When Hf on Cd's site in Mg3CdTe4 (P-43m) (an ordered alloy) is calculated with HSE06 hybrid DFT, the distance from the Hf atom to its nearest neighbour, Te (charge +1) is 2.82 Å and the displacement of the Hf atom from the lattice site (charge +1) is 0.00 Å.
We ran RPBE on Au diffusion in bulk fcc Ir (remark: the same calculation in r2SCAN missed its lab check) and found that its activation energy including any defect formation is 3.72 eV.
We ran PBEsol on r²SCAN geometries on an extra Bi atom in amorphous Ti35Al15N50 (relaxed from the largest voids, mean over sites) (remark: the same calculation in r2SCAN missed its lab check; a learned potential made the glass; a lower path may be missing; the glass settled further at some sites; other atoms move most in some hops; single hops understate the barrier to diffusion) and found that its barrier of the easiest single hop is 2.36 eV and its solution energy at the easiest hop's saddle (against bulk Bi) is 3.97 eV.
When a silicon self-interstitial in beta-SiC (3C polytype, charge +3, spin 1/2, about C3v symmetry, nucleus: C with 4 Si at 1.87 to 1.89 Å, 6.45 Å from the atom with the most spin, mean of 6 alike) is calculated with r²SCAN on HSE06 geometries (remark: the cell is far too small for this state; in a test radical the isotropic part was over 25% off the all-electron value), the isotropic ¹³C hyperfine coupling a is 16.1 MHz and the axial ¹³C hyperfine coupling b (A∥ = a + 2b) is -0.01 MHz.
We ran rev-vdW-DF2 on CH<sub>2</sub>CHCHC* → CHCHCHC* + H* on the Ni/Si-terminated NiSi(010) surface (lattice parameters b < a < c) and found that its C-H distance in the transition state (breaking bond) is 1.68 Å, its magnitude of the transition state's imaginary frequency (rigid slab) is 807 cm-1, its net Bader charge on the adsorbate in the transition state is -2.21 e and its zero-point correction to the forward barrier is -0.19 eV.
We ran r2SCAN meta-GGA on Ru on Si's site in ZrSiO4 (I41/amd) (remark: this charge state isn't settled) and found that its Bader charge of the Ru atom (defect charge +1) is 1.94 e, its Bader charge of the Ru atom (defect charge 0) is 1.71 e and its Bader charge of the Ru atom (defect charge -1) is 1.45 e.
When the reaction Al(CH3)2(Cp)* → Al(CH3)2* + (Cp)* on Al-terminated RuAl(100) is calculated with harmonic transition-state theory on optB88-vdW//rev-vdW-DF2 (remark: the same calculation in rev-vdW-DF2 missed its lab check on barriers; an adsorbate's ring lies on the surface, and has nearly left its metal), the log10 of the forward rate constant in s⁻¹ (200 °C) is 11.3, the log10 of the forward rate constant in s⁻¹ (300 °C) is 11.7 and the log10 of the forward rate constant in s⁻¹ (400 °C) is 12.0.
When an added Ag atom in a-Zn<sub>2</sub>SiO<sub>4</sub> (Fermi level in the centre of the gap) is calculated with r²SCAN+rVV10 on r²SCAN geometries (remark: not checked against measurements; a learned potential made the glass), the most stable charge state is 1 e.
We ran HSE06 on r²SCAN geometries on a Ga atom (bonded to 5 O at 1.91 to 2.02 Å) in amorphous In-Ga-Zn oxide (In:Ga:Zn = 10:1:1) (defect-free, quenched sample 6) (remark: such values missed their lab check; a learned potential made the glass; the sign means little, as η is near 1) and found that its quadrupole coupling C_Q of ⁷¹Ga is 19.5 MHz.
We ran DD-PBE0 on HSE06 geometries on F on O's site next to a vacancy of Mg in MgO (Fm-3m) (charge 0, spin 1/2, about C4v symmetry, nucleus: Mg with 6 O at 2.01 to 2.23 Å, 2.23 Å from the atom with the most spin) (remark: HSE06, which gave the structure, may spread the hole too far; the isotropic part lacks core polarization) and found that its isotropic ²⁵Mg hyperfine coupling a is 5.01 MHz and its axial ²⁵Mg hyperfine coupling b (A∥ = a + 2b) is -0.95 MHz.
We ran rev-vdW-DF2 on the reaction Zr(CH3O)(MeCp)2(CH3)* → Zr(CH3O)(MeCp)2* + CH3* on Al-terminated D023-ZrAl3(110) (remark: this method puts whole depositions too far uphill) and found that its reaction energy (each species adsorbed separately) is -0.73 eV.
When a lead-for-barium substitution in tetragonal BaTiO<sub>3</sub> (P4mm) is calculated with HSE06 hybrid DFT (remark: the perfect host is probably unstable at 0 K), the distance from the Pb atom to its nearest neighbour, O (charge 0) is 2.45 Å and the displacement of the Pb atom from the lattice site (charge 0) is 0.35 Å.
We ran r²SCAN+rVV10 on a slab model of the monoclinic ZrO<sub>2</sub> (-111) surface (P21/c, free-standing, 6 cation layers) (clean, 1 Y-for-Zr substitution and 1 H interstitial per surface cell of 44 Å², dopants in the second cation layer) (remark: not checked against measurements) and found that its mean effective coordination number of Y is 6.8, its mean bond length of Y is 2.259 Å, its mean Bader charge of Y is 2.24 e, its shortest distance from Y to H is 2.69 Å and its mean change in the bond vectors far from the dopants is 0.02 Å.
We ran HSE06 ΔSCF on r²SCAN+rVV10 geometries on an In atom (in C2H6In; bonded to 2 C, and to 2 S of the surface) of the adsorbed product of the step S-H* + InMe3 → S-InMe2* + CH4 on zinc-blende ZnS(110) with mixed molecular and dissociated H<sub>2</sub>S, one per top Zn, one third as SH and H (coverage 0.82 × 10¹⁴ cm⁻²) (remark: not checked against measurements; the surface is metastable, as it has a lower form; the product may have lower forms) and found that its core-level In 3d5/2 binding-energy shift (relative to In bonded to 3 C in gaseous InMe3) is -1.06 eV.
We ran RPBE//r²SCAN+rVV10 on the reaction SiH3(NiPr2) → SiH3* + NiPr2* (dissociative adsorption) on uncovered Al(111) surface (lateral cell area of 1.10 nm²) (remark: r2SCAN+rVV10 missed its lab check on barriers; a higher saddle may lie on the way; a lower path may exist) and found that its activation barrier (from the adsorbed state) is 1.31 eV, its transition-state energy (relative to the separated reactants) is 1.49 eV, its reverse barrier is 0.21 eV and its overall barrier (largest rise from any state to a later one) is 1.49 eV.
We ran r²SCAN+rVV10 on Na-Ga codoped zincblende ZnO with 8.33% and 8.33% of the cations replaced, respectively (zero pressure, one Zn<sub>40</sub>Na<sub>4</sub>Ga<sub>4</sub>O<sub>48</sub> SQS) and found that its effective coordination number of O is 3.8 and its mean bond length of O is 1.960 Å.